First-principles data

(0001) MnCoGe surface in No. 156, outermost layer Ge, subsurface Co, Mn and Ge
functional: r²SCAN
work function: 4.64 eV

zircon-type LuVO4 in No. 141, F atom occupying an O lattice site (F(O)), Δμ at the growth limit of lowest defect ΔH_f
functional: r2SCAN with HSE06 band edges
remark: further charges may be stable
formation energy with Fermi level at valence band top (charge +1): -2.26 eV
formation energy with Fermi level at valence band top (charge 0): 1.21 eV